1. orthorhombic PtSi [Pnma], -2% uniaxial strain along [001]: MACE-MPA-0 (machine-learned potential) strain energy per atom 3.293 meV atom⁻¹, uniaxial tensile stress (negative in compression) -3.422 GPa
2. hexagonal Sb2Te [P-3m1], (0001) biaxial strain, ε = +1%: r²SCAN+D3(BJ) DOS near E_F (about ±0.2 eV) 0.065 states/eV per atom, strain energy per atom 1.467 meV atom⁻¹, mean in-plane normal stress in the tension-positive convention 0.761 GPa
3. LaMgNS [P4/mmm]: LAK formation enthalpy -1.44 eV per atom
4. potassium hexafluoroniobate(V) [Fm-3m]: DFT (r2SCAN) (remark: without LO-TO splitting) highest phonon wavenumber at q = 0 (without LO–TO splitting) 679 cm-1
5. AuAgPt2 [P2/m], (001) biaxial strain, ε = +2%: DFT (r2SCAN) largest Ag–ligand distance in the first coordination shell 2.862 Å, out-of-plane strain normal to (001) -2.008 %
6. ZnNiNa2O4 [P2/m], under uniaxial strain of -1.2% in the [100] direction: hybrid DFT (HSE06) mean atomic volume 10.0 Å³ per atom
7. Sn2Ge9Pb [P3m1]: SevenNet-0 (machine-learned potential) (remark: without LO-TO splitting) highest phonon wavenumber at q = 0 (without LO–TO splitting) 205 cm-1
8. Cu2Ru [I4/mmm]: DFT (PBEsol) basal-plane ρλ 4.808 10⁻¹⁶ Ω m², out-of-plane (c-axis) ρλ product 16.71 10⁻¹⁶ Ω m²
9. Ga2Sc [P6/mmm]: DFT (LDA) DOS near E_F (about ±0.2 eV) 0.410 states/eV per atom, mean Fermi velocity ⟨v_F⟩ 5.605 10⁵ m/s
10. LaPt3Cu2 [P6/mmm]: DFT (r2SCAN) out-of-plane (c-axis) ρλ product 11.29 10⁻¹⁶ Ω m²
11. ordered Cd0.75Hg0.25S0.25Te0.75 [P3m1], under uniaxial strain of -1.5% in the [11-20] direction: r²SCAN+D4+SOC strain energy per atom 0.893 meV atom⁻¹, uniaxial tensile stress (negative in compression) -0.592 GPa
12. ordered In2STe1.5Se0.5 [P1]: DFT (PBEsol) formation enthalpy -0.37 eV per atom
13. Ag4BC [P4/mmm]: HISS DOS near E_F (about ±0.4 eV) 0.379 states/eV per atom
14. ZrGaInZnN4 [Pm]: PET-OMAD-S (machine-learned potential) (remark: without LO-TO splitting) highest phonon wavenumber at q = 0 (without LO–TO splitting) 696 cm-1
15. PtSi4C4Sn [P3m1], (11-20) biaxial strain, ε = +0.5%: HSE12s+SOC DOS near E_F (about ±0.2 eV) 0.138 states/eV per atom, strain energy per atom 0.846 meV atom⁻¹, mean in-plane normal stress in the tension-positive convention 2.042 GPa
16. ordered Ba0.5Sr0.5Ta2O6 [P2/m]: SOGGA calculated band gap 3.03 eV
17. AlAu6Zr [P4/mmm]: rMS-RPBEl mean atomic volume 17.5 Å³ per atom
18. Pd2P4S5O7 [P1]: DFT (r2SCAN) total (electronic + ionic) dielectric constant 7.0
19. GaMnV [I4mm]: DFT (PBEsol) DOS near E_F (about ±0.2 eV) 1.047 states/eV per atom, mean Fermi velocity ⟨v_F⟩ 2.094 10⁵ m/s, G_H 93.79 GPa, VRH Young's modulus 243.4 GPa, C11 318.0 GPa, C12 154.3 GPa
20. WTa7N8 [P-3m1]: DFT (PBEsol) mean atomic volume 10.5 Å³ per atom
21. Zr3Cu2NiGa3 [P-62m]: hybrid DFT (HSE06) formation enthalpy -0.57 eV per atom
22. methane [C2/c], at 6 GPa: HISS calculated band gap 10.75 eV
23. ZrRb2Br6 [I4/m]: DFT (PBEsol) formation enthalpy -1.78 eV per atom
24. NbHf2TiC4 [Pmm2], with the lattice vectors of TiTa2NbC4: HISS calculated band gap 0.00 eV